Formula  Symmetry  Theory  Electron density-of-states effective mass [mₑ]  NC (300 K) [per cm³]  Energy separation to the next conduction band of the same spin [eV]  ΔE from CBM to opposite-spin CBM [eV]  Hole effective mass mp* [mₑ]  mh* (DOS) [mₑ]
NiRhF6  Fm-3m  r2SCAN+U  14  1.3e+21  1.47  1.35  4.9  10